Simulation summary

intergranular diffusion of Ni along the Σ5 (210)[001] symmetrical tilt boundary in fcc Rh
functional: GGA-PBEsol
remark: the same calculation in r2SCAN missed its lab check
energy change on segregation from the lowest-energy site in bulk Rh (negative if energetically favourable): -0.25 eV